Compound  Symmetry  Case  Method  Remark  Result
Hf2Mn2N  Cmmm  -  PBEsol+SOC  -  net spin moment 0.83 Bohr magnetons per atom
C₆H₁₂N₂S₄Sn  C2/c, no. 15  -  optB88-vdW  doubtful  harmonic mean of the directional hole effective masses 4.396 m_e
AgCu₅ intermetallic  P2/m, no. 10  -  MACE-MPA-0 (machine-learned potential)  without LO-TO splitting  highest optical phonon frequency at Γ 234 1/cm
CrMo3C2N2  P-6m2  -  MACE-MPA-0 (machine-learned potential)  -  compression modulus 386 GPa
Cs2CaZn2S4  C2/m  +2% uniaxial strain along [010]  r²SCAN  doubtful  me* 0.33 m_e
TiRuFeGe (titanium ruthenium iron germanide)  F-43m, no. 216  -  MACE-MPA-0 (machine-learned potential)  -  cell volume per atom 13.1 Å³/atom
Mg₃NiAu₂ intermetallic  P4/mmm, no. 123  -  GGA-PBEsol  -  mean density of states in a window of roughly ±0.2 eV centred on EF 0.351 states/eV per atom
Cu₄Cd₂Ge₂SeSTe₆  Cm, no. 8  -  N12  doubtful: the gap is so narrow that the bands may be crossed or inverted  computed smallest direct gap 0.072 eV
FeGaI₆ (iron gallium iodide)  Cm, no. 8  at 1 gigapascals  PBEsol0  -  computed Eg 2.51 eV
Re₃Co intermetallic  P6₃/mmc, no. 194  -  GGA-PBEsol  -  cell volume per atom 13.4 Å³/atom
Zr₂InC MAX phase  -  -  r²SCAN  -  cell volume per atom 18.4 Å³/atom
TiMo₃ intermetallic  Fm-3m, no. 225  +3% (111) biaxial strain  BEEF-vdW  -  cell volume per atom 16.3 Å³/atom
Rh₂CoPtAl₄ intermetallic  R-3m, no. 166  biaxially strained by +2% in the (0001) plane, cell otherwise fixed  HISS  -  mean density of states in a window of roughly ±0.2 eV centred on EF 0.144 states/eV per atom; spin polarization ratio near the Fermi energy 29.04 %; largest on-site spin moment 1.725 Bohr magnetons
ZnInBiTe  R3m  -  DFT-LDA  -  formation energy -0.04 eV per atom
Hf2TaTiO8  C222  -  GGA-PBEsol  -  cell volume per atom 13.1 Å³/atom
Ga₅AlP₂Sb₄  C2, no. 5  -  OFR2  -  me* 0.06 m_e
B₆NP₄As  P3m1, no. 156  -  TPSS  doubtful: it includes the strain energy of another functional's geometry  formation energy -0.18 eV per atom
TiMn₂Al intermetallic  P4/mmm, no. 123  -  WC  -  net spin moment 0.73 Bohr magnetons per atom
GaNbO4  C2/m  -  DFT-LDA  doubtful  harmonic mean of the directional hole effective masses 2.485 m_e
AlTeF  P-1, no. 2  -  rev-vdW-DF2  -  cell volume per atom 22.8 Å³/atom
Pd2CuGa  P4/mmm  -1.6% biaxial strain in the (001) plane  MGGAC  doubtful  average Fermi velocity 6.084 10⁵ m/s
In₅B₃As₅Sb₃  R3m, no. 160  -  PET-OMAD-S (machine-learned potential)  -  elastic constant C44 18.61 GPa; Poisson's ratio (Hill) 0.382; Vickers hardness predicted by an empirical model 2.129 GPa; polycrystalline longitudinal sound velocity 3.582 km/s; transverse acoustic velocity vT in polycrystalline form 1.566 km/s; Debye temperature from elastic wave velocities 181.7 K
phenacite-type zinc germanate  -  -3% uniaxial deformation along [0001]  HSE  -  avg. transverse strain εT 0.925 %
HZO  P4/nmm, no. 129  -  LAK  -  me* 1.06 m_e